Computed values

Compound; Symmetry; Case; Method; Lattice thermal conductivity along the a axis within a single 100 nm grain [W/(m K)]; b-axis lattice thermal conductivity of a single 100 nm grain [W/(m K)]; Lattice thermal conductivity along the c axis within a single 100 nm grain [W/(m K)]
hexagonal LaBr3; P63/m; at 300 K; r2SCAN+rVV10; 1.1; 1.1; 2.2
CrTeSe4; C2/m; at 600 K; r2SCAN+rVV10; 1.2; 4.9; 3.8
ScYS3; Pnma; at 300 K; DFT-r2SCAN; 1.1; 3.3; 1.4
MgGaF5; C2221; at 300 K; DFT-r2SCAN; 3.9; 3.4; 5.1
BiLuO4; C2/c; at 300 K; DFT-r2SCAN; 3.5; 2.1; 3.3
Na2S2O7; P-1; at 300 K; DFT-r2SCAN; 1.0; 0.90; 0.99
ScBiSr2O6; P21/c; at 600 K; DFT-r2SCAN; 1.7; 1.6; 1.8
double perovskite RuErSr2O6; -; at 300 K; DFT-r2SCAN; 2.5; 2.5; 2.5
PtZnSr3O6; R-3c; at 300 K; DFT-r2SCAN; 1.6; 1.6; 2.8
MnZn2O4; P4322; at 300 K; r2SCAN+U; 4.8; 4.8; 5.1
triclinic Gd2Si2O7; -; at 600 K; DFT-r2SCAN; 1.2; 1.2; 1.1
CaBa3Se4; Cmmm; at 300 K; r2SCAN+rVV10; 2.2; 1.9; 2.5
La2SiO5; C2/c; at 300 K; DFT-r2SCAN; 1.6; 1.1; 1.4
InGeF7; P21; at 300 K; DFT-r2SCAN; 1.7; 2.5; 1.4
PdGeF6; P-31c; at 300 K; DFT-r2SCAN; 3.6; 3.6; 4.8
Sr4BaS5; Immm; at 600 K; r2SCAN+rVV10; 2.4; 2.2; 1.7